## beta-Ta in P4₂/mnm, dilute Co impurity
PBEsol results
enthalpy of solution of Co substituting for Ta: -0.41 eV
solution energy of Co on the Ta site at saturation: 0.41 eV
relaxation volume of Co on the Ta site: -9.0 Å3